formula  symmetry  system  functional  remark  result
adsorbate-free β-Mo₂N(001)  -  etch step *NH2 + *NH → *N + NH3(g) (NH3 forming from NH2 and a neighbouring NH; once the site has reacted with 3 HCl), 1.44 nm² cell  transition-state theory on r2SCAN+rVV10  not checked against measurements; r2SCAN+rVV10's magnetism here may be an artefact; the initial surface may have a lower form; the surface is metastable, as it has a lower form  log10 k for crossing the barrier at 25 °C (k in s⁻¹) -15.5; log10 k for crossing the barrier at 250 °C (k in s⁻¹) -3.0; log10 k for crossing the barrier at 600 °C (k in s⁻¹) 3.6
α-cristobalite SiO₂(101) surface with 4.9 single silanol groups per nm²  -  band of the bend of CH bonded to two C (mixed with the rock of CH3 bonded to O; the 2nd highest in wavenumber of 8 such; 2 modes per cell) at the reacting site after the step O-H* + SiPh(OMe)3 → O-SiPh(OMe)2* + MeOH, 1.6 nm² cell  GGA-PBEsol  not checked against measurements; another conformer than in r2SCAN+rVV10; the product may have lower forms  infrared intensity I_⊥ (per cell, field perpendicular to the surface plane) 7.0 km/mol
amorphous multicomponent oxide with In, Ga and Zn cations in a mole ratio of 4:2:3  -  O atom (bonded to 4 In; 3.74 Å from the defect) at an O vacancy with one H 3.4 Å away (charge -1; as H on metal; the missing O was bonded to 1 In, 1 Ga and 2 Zn; the metals nearest to the vacant site are In at 1.4 Å, In at 2.1 Å, In at 2.1 Å, Zn at 3.0 Å and Ga at 3.4 Å)  HSE06 on r2SCAN geometries  such values missed their lab check; a learned potential made the glass; metals trap two of the electrons, and in HSE06 such forms are almost never as stable as charge +1  nuclear quadrupole coupling constant C_Q of ¹⁷O -1.85 MHz
second intermediate in the aqueous cleavage of the Si-Ge bond of Si(OH)-Ge at a corner of a ten-atom cage cut from silicon and capped with H, as on a (111) face, with Si elsewhere (a cluster model of SiGe) by HF2⁻  -  3 further explicit waters, etchant at 1 mol/L, associative path; at this point: with the bond broken and a new group on the center  B3LYP-D4/C-PCM  -  silicon–germanium separation along the bond to the leaving group 3.245 angstrom; new Si–F bond length 1.677 angstrom; angle between the newly formed bond and the leaving-group bond 172 deg
platinum in place of an iridium atom in amorphous Ir₄₅Ta₅₅  -  mean over sites  r²SCAN  not checked against measurements; a learned potential made the glass; only 2 sites gave a value  E_sub (vs. bulk Pt and bulk Ir) -0.05 eV
AlI₃ adsorbed on an aluminum-terminated Al₃Ta(110) slab precovered with 5.7 iodine atoms per nm²  -  1.4 nm² cell  RPBE//rev-vdW-DF2  the same calculation in rev-vdW-DF2 missed its lab check on clean surfaces; the layer rearranges into a higher form than its reference, and a lower one may exist; an adsorbed state may be short-lived  adsorption energy (negative values indicate binding) 2.21 eV; change in adsorption energy relative to the clean surface (positive = weaker binding) 3.78 eV
reaction Ir(Me-amd)(CO)2* → Ir(CO)2* + Me-amd* on Ir(111) precovered with 6.2 CH3 per nm²  -  1.61 nm² cell, Me-amd: N,N'-dimethylacetamidinate  rev-vdW-DF2  this method missed its lab check on clean surfaces' barriers; a lower path may have been missed; the saddle is mainly another motion than the bond's breaking  transition-state energy relative to the adsorbed reactant 1.19 eV; E_a,app (from the gas-phase reactant) -0.59 eV
rhombohedral YOF  R-3m  Co on Y's site, with the pure elements as reservoirs  HSE  a hybrid suits this metal reservoir poorly; not checked against measurements  defect formation energy at the valence band maximum (q = -3) 21.76 eV
H-saturated Ge(100)-(2×1) dimer surface, one H per dimer atom  -  reaction Ge-H* + TiCl4 → Ge-Cl* + TiHCl3 (ligand's swap with surface hydrogen), 1.28 nm² cell  r2SCAN+rVV10  -  zero-point energy correction to the activation energy from the adsorbed state -0.02 eV; ZPE contribution to the saddle-point energy relative to the separated reactants -0.01 eV; zero-point energy correction to the adsorption energy before reaction 0.01 eV; zero-point energy correction to the reaction energy from the separated reactants to the separated products -0.04 eV
ordered Hf₀.₅Zr₀.₅O₂  Pc  substitutional lanthanum impurity at the zirconium site next to a substitutional yttrium impurity at the zirconium site, polar orthorhombic phase, Hf and Zr in alternate (001) planes, charge -1, spin 1/2, about C1 symmetry, nucleus: La with 8 O at 2.29 to 2.94 Å, part of the defect, 2.29 Å from the atom with the most spin  HSE  this charge is never the stable one  net spin within the atom's Voronoi cell 0.034 electrons; s-orbital spin population in the atom's PAW sphere 0.004 electrons; integrated p spin density inside the atomic PAW sphere 0.021 electrons; d contribution to the site's PAW-sphere spin magnetisation 0.007 electrons; atomic f spin population ρ_f (PAW sphere) 0.005 electrons
diamond (carbon)  -  substitutional nickel dopant, charge +1, spin 1/2, about C2v symmetry, nucleus: C with 4 C at 1.52 to 1.56 Å, 2.47 Å from the atom with the most spin, mean of 4 alike  PBEsol on HSE06 geometries  -  isotropic ¹³C hyperfine coupling constant -6.44 MHz; dipolar ¹³C hyperfine coupling constant T (A∥ = a_iso + 2T) 0.76 MHz; net spin within the atom's Voronoi cell 0.001 electrons
protonolysis reaction TaCl₂F₃(g) + HCl(g) → TaCl₃F₂(g) + HF(g)  -  -  PBE0-D3(BJ)//ωB97X-D3(BJ)  the same calculation in ωB97M-V missed its lab check on transition metals' reaction enthalpies  ΔH_rxn at 298 K 24.1 kJ/mol
NH₂/NH-terminated β-Si₃N₄(0001) (6.0 and 6.0 nm⁻², respectively)  -  reaction N-H* + SiH2(NMe2)2 → N-SiH2(NMe2)* + HNMe2 (first ligand exchange), 1.50 nm² cell  HSE06-D3(BJ)//r2SCAN+rVV10  -  calculated gap between the highest occupied and lowest unoccupied levels of the unreacted thin slab (surface states included) 4.14 eV; ε_HOMO of the starting slab relative to the vacuum level -4.87 eV; pre-reaction slab LUMO (vs. vacuum) -0.73 eV; calculated E_gap (thin slab, incl. surface states, TS) 4.36 eV; calculated thin-slab band gap including surface states after the reaction and removal of any gaseous product 4.26 eV; top of the slab's occupied states referenced to vacuum after the step once any gaseous product has left -5.10 eV
a shorted capacitor of wurtzite Zn0.67Mg0.33O (0001) between Mo-ended MoN(0001) electrodes  -  8 cation planes thick, ordered alloy with zigzag chains of the rarer cation, NiAs-type MoN strained to fit the film, single domain, planes counted from the interface that the polarization points away from  r2SCAN+rVV10  not checked against measurements; an interface reacted  DOS at the Fermi level in cation layer 1 0.017 per eV per cation; DOS at the Fermi level in cation layer 2 0.0026 per eV per cation; DOS at the Fermi level in cation layer 3 0.0032 per eV per cation; DOS at the Fermi level in cation layer 4 0.0046 per eV per cation; DOS at the Fermi level in cation layer 5 0.0066 per eV per cation; DOS at the Fermi level in cation layer 6 0.0095 per eV per cation
SiH₄* → SiH₃* + H* on Ni/Si-terminated NiSi(111) with 0.6 iPr-dad per nm²  -  1.54 nm² cell, iPr-dad: 1,4-diisopropyl-1,4-diazabutadiene  harmonic transition-state theory on RPBE//rev-vdW-DF2  -  log10(k_rev/s⁻¹) at 300 °C, per site at unit coverages -0.6; log10 of the reactive sticking probability at 300 °C, assuming no blocking by the layer -6.7
amorphous multicomponent oxide with In, Ga and Zn cations in a mole ratio of 3:2:1  -  In atom (with a share of the trapped electrons; neighbours O at 2.10, 2.15, 2.20 and 2.30 Å; nearest metal In at 2.84 Å; 2.21 Å from the defect) at an O vacancy holding one H (charge -1; as H on metal; the missing O was bonded to 1 In, 1 Ga and 1 Zn; nearest metals Zn at 1.9 Å, Ga at 1.9 Å, In at 2.2 Å, Ga at 3.2 Å and In at 3.7 Å)  LAK ΔSCF on r2SCAN geometries  not checked against measurements; a learned potential made the glass; metals trap two of the electrons, and in HSE06 such forms are almost never as stable as charge +1; without the cell's charged background, about 0.2 eV higher per unit of positive charge  In 3d binding energy relative to the average for indium in the defect-free film -0.41 eV
an extra N atom in amorphous Mo2C  -  in one cell, at the most stable site, with nearby atoms Mo 1.98, Mo 2.00, Mo 2.10, Mo 2.11, Mo 2.20 Å away, without zero-point energy  r²SCAN  not checked against measurements; a learned potential made the glass  energy of solution per solute atom at the most favorable site with respect to gas-phase N₂ -1.13 eV
hydroxylated anatase TiO2(001), with 4.7 terminal OH per nm²  -  surface Ti atom (bonded to 5 O, and to O of the adsorbate; 1.6 Å below the adsorbate-free surface's top heavy atom) beside the adsorbed product of the step O-Ti(NMe2)3* + O3 → O-Ti(NMe2)2(NMeCH2-OOOH)* (earlier: Ti(NMe2)4 binds at O-H and loses NMe2 as HNMe2), coverage 0.78 per nm²  r2SCAN on r2SCAN+rVV10 geometries  the real surface's full reconstruction is left out; the product may have lower forms; less sure, as electrons probably drifted into a level that the hole pulls down  Q_Bader of Ti (final state, incl. core-hole charge) 2.09 e
am-InGaZnO₄ with a surface OH concentration of 6.9 per nm²  -  C atom (in C8H19N2OW; bonded to N and 3 C; one of 2 alike) of the adsorbed product of the step O-W(NtBu)2(NMe2)* + H2O → O-W(NtBu)2(OH)* + HNMe2 (earlier: W(NtBu)2(NMe2)2 binds at O-H and loses NMe2 as HNMe2), coverage 0.86 per nm²  r2SCAN+rVV10  one small patch, and a learned potential made the glass; the surface is metastable, as it has a lower form; the product may have lower forms  length of the C–N bond 1.48 angstrom; C–C bond length 1.53 angstrom; Δz above the uppermost heavy atom of the adsorbate-free surface 2.1 angstrom
a single Si adatom on Au(111)  -  -  transition-state theory on PBEsol with r2SCAN+rVV10's prefactor  the same calculation in r2SCAN+rVV10 missed its lab check on barriers  adatom hop rate per path along the easy diffusion direction at 25 °C 3e+09 s⁻¹; adatom hop rate per path along the easy diffusion direction at 100 °C 1.3e+10 s⁻¹; adatom hop rate per path along the easy diffusion direction at 250 °C 7.4e+10 s⁻¹; adatom hop rate per path along the easy diffusion direction at 400 °C 1.9e+11 s⁻¹
an extra Co atom in amorphous sp²-bonded BN  -  charge +1, Fermi level at mid-gap, mean over cells' lowest sites  r2SCAN+rVV10 on r2SCAN geometries  not checked against measurements; the glass is a bond-switching model; the glass settled further in some cells  E_sol vs. bulk Co 1.53 eV; solution energy relative to a free cobalt atom -3.36 eV
reaction [Bi(C₅H₇O₂)(H₂O)₆]²⁺ ⇌ [Bi(C₅H₇O₂)(OH)(H₂O)₂]⁺ + 3 H₂O + H⁺ in aqueous solution  -  ligand, in any protonation state: acetylacetonate  PBE0-D3(BJ)/SMD//B3LYP-D4 with 12 explicit outer waters  the same calculation in ωB97M-V/SMD missed its lab check; the method's mean absolute error on like measurements is 2.2 log units  acid dissociation constant (pKa) at 25 °C 0.0
bare β-Ga2O3(010)  -  Si atom (bonded to 3 C and N) of intact adsorbed SiMe3(NMe2), coverage 0.73 per nm²  HSE06 ΔSCF on r2SCAN+rVV10 geometries  not checked against measurements; the surface is metastable, as it has a lower form  ΔBE(Si 2p3/2) vs. Si bonded to N and 3 C in Me3SiNMe2(g) 1.08 eV
tungsten monocarbide  P6̄m2  WC-type structure, in biaxial tension in (10-10), equal strains in the plane, free along its normal  r²SCAN  -  W-C bond length (most elongated bond) under a biaxial strain of 10% 2.378 angstrom
bare Ta(110)  -  reaction B2H6 → H* + B2H5* (dissociative adsorption), 1.23 nm² cell  rev-vdW-DF2//r2SCAN+rVV10  not checked against measurements  product energy referenced to the separated reactants, at the energetically preferred site found -2.07 eV
Ca/Ta co-doped orthorhombic Pbcn HfO₂ with 3.12% Ca and 6.25% Ta on the cation sites  -  stress-free, one quasi-random Hf29Ta2CaO64 cell  r²SCAN  not checked against measurements  shortest lattice parameter of the pseudocubic cell 4.903 angstrom; second-longest pseudocubic lattice parameter 5.225 angstrom; max(a_pc, b_pc, c_pc) 5.748 angstrom
layered hexagonal (held flat) Al0.67Sc0.33N with C on 2.08% of the anion sites and O on 2.08% of the anion sites  -  stress-free, one quasi-random Al32Sc16CN46O cell  r2SCAN+rVV10  -  CN_eff(Al) 4.5; mean interatomic distance from Al to its bonded neighbors 1.972 angstrom; CN_eff(Sc) 4.8; mean interatomic distance from Sc to its bonded neighbors 2.111 angstrom; CN_eff(N) 4.5; mean interatomic distance from N to its bonded neighbors 2.011 angstrom
single S atom on free-standing 1L h-BN with a four-atom vacancy of one N plus its three first neighbours  -  -  r2SCAN+rVV10  barely checked against measurements; bonds of the sheet break open  deepest-site energy referenced to an adatom on the defect-free sheet -6.01 eV
hexagonal lanthanum sesquioxide  -  substitutional germanium impurity at the lanthanum site next to interstitial oxygen, charge 0, spin 1/2, about C1 symmetry, nucleus: La with 7 O at 2.37 to 2.67 Å, 2.63 Å from the atom with the most spin  r2SCAN on HSE06 geometries  this charge is never the stable one; the isotropic part lacks core polarization  isotropic hyperfine constant a_iso of ¹³⁹La -11.2 MHz; ¹³⁹La dipolar hyperfine term A_dip (A∥ = A_iso + 2A_dip) 1.18 MHz
polar orthorhombic (Pca21) HfO2 with Sc on 6.25% of the cation sites and compensating vacancies on 1.56% of the O sites  -  (111) film at -3% biaxial strain, one quasi-random Hf30Sc2O63 cell, uniform polarization reversal with oxygen crossing the cation planes, through Pbcm  r2SCAN+rVV10  this method missed its lab check; real films switch at far lower fields  E_c (intrinsic, max. path slope, forward) 18.7 MV/cm; intrinsic coercive field from max. dE/dP along the path, backward switching 18.7 MV/cm
first transition state in the aqueous cleavage of the Si-O bond of Si(OSiH3)(CH3)2-OSiH3 (a cluster model of a low-k organosilicate) by F⁻ with NH4⁺  -  3 further explicit waters, etchant at 1 mol/L, its parts already together, associative path; at this point: Si-F forms  ωB97M-V/SMD//B3LYP-D4  -  Wiberg bond index of the Si–O bond to the leaving group 0.67; IAO charge on the central Si atom 1.68 e; IAO-derived partial atomic charge on the O being displaced -0.99 e; Wiberg bond index of the forming Si–F bond 0.23
gaseous Ni(CH3C(O)O)Cl  -  -  ωB97X-D3(BJ)  -  electric dipole moment 3.99 D